## monoclinic TiMn2S4 in Cm, (010) surface, 4.8 Å film
PET-OMat-S (machine-learned potential) results
E_surf: 0.55 J/m2

## orthorhombic AlGa2PAs2 in Imm2
LDA results
hole effective mass m_h* harmonically averaged over directions: 0.172 mₑ

## trigonal GaScMg in P31m, substitutional Sn impurity at the Ga site (next to 6 Mg and 3 Sc), 1 in 9
r2SCAN+SOC results
ΔE_sub: 0.37 eV

## tetragonal Pt4Zr3Sb4 in I-42m, neutral Sb vacancy defect (8-fold site), 33-atom cell
DD-RSH-CAM results
remark: doubtful
calculated width of the largest electronic gap close to E_F: 0.310 eV
calculated ε(lowest unoccupied) − ε(highest occupied): 0.000 eV
total spin magnetic moment of the cell: 0.500 μB
max. atomic spin moment m_s: 0.050 μB

## tetragonal ZnHgO2 in I-42d, substitutional Ag impurity at the Hg site, 1 in 8
M08-SO results
calculated width of the largest electronic gap close to E_F: 2.800 eV
calculated ε(lowest unoccupied) − ε(highest occupied): 2.800 eV
total spin magnetic moment of the cell: 1 μB
max. atomic spin moment m_s: 0.421 μB

## orthorhombic WSSe in Pmma
rVV10 results
cell volume per atom: 20.0 Å3/atom

## MnCoPtZn in F-43m, Ni substituting for Co, 1 in 8
PBEsol results
ΔE_sub: -0.37 eV

## hexagonal Pb3Zr5Sb in P63/mcm, neutral Zr vacancy defect (7-fold site), 36-atom cell, from the pure elements
rev-vdW-DF2 results
remark: doubtful: it includes the strain energy of another functional's geometry
energy of formation: 1.48 eV

## monoclinic Al3InP3As in Cm, (010) surface, 9.9 Å film
PBEsol results
EA: 4.59 eV

## D024 Pt3Ti, substitutional Hf impurity at the Pt site (site 1 of 2), 1 in 24
r2SCAN results
average DOS within approximately ±0.4 eV of the Fermi level: 0.538 states/eV per atom

## tetragonal Zn2Rh2Ba in I4/mmm, (100) surface, 11.2 Å film
vdW-DF3-opt2 results
remark: doubtful
average DOS within approximately ±0.2 eV of the Fermi level: 0.685 states/eV per atom

## tetragonal BeNaP in P4/nmm
rMGGAC results
hole effective mass m_h* harmonically averaged over directions: 0.429 mₑ